Computed values

Formula, Symmetry, System, Theory, Remark, Surface energy [J m⁻²]
AgS2, Pa-3, "(001) facet, 12.2 Å film", HSE06, doubtful: it includes the strain energy of another functional's geometry, 0.2
WRhNi6, I4/mmm, "(100) surface, 3.6 Å film", SevenNet-l3i5 (machine-learned potential), -, 1.8
Sc5ZrRu6, Immm, "(001) facet, 20.2 Å film", r2SCAN, -, 2.0
Y3NiZn2Al3, P-62m, "(10-10) facet, 6.0 Å film", HISS, doubtful: it includes the strain energy of another functional's geometry, 1.4
BaGeP2, I-42d, "(110) surface, 5.1 Å film", r2SCAN+SOC, doubtful: it includes the strain energy of another functional's geometry, 0.5
MgLaZnIn, F-43m, "(110) facet, 7.7 Å film", r2SCAN, -, 0.8
MnCu4S5, I-4, "(100) facet, 4.0 Å film", MACE-MPA-0 (machine-learned potential), -, 0.3
CdZnS2, P-4m2, "(100) facet, 5.9 Å film", LDA, doubtful: it includes the strain energy of another functional's geometry, 0.7
SrNi4Ga2, I4/mcm, "(101) facet, 10.5 Å film", HSE06, doubtful: it includes the strain energy of another functional's geometry, 1.2
In3Al2P5, Cm, "(010) facet, 4.0 Å film", r2SCAN+D4, -, 0.8
Y4RhNi, C2/c, "(001) facet, 7.6 Å film", SOGGA, doubtful: it includes the strain energy of another functional's geometry, 1.3
TaMoN, P4/nmm, "(110) facet, 10.8 Å film", PBEsol, -, 2.6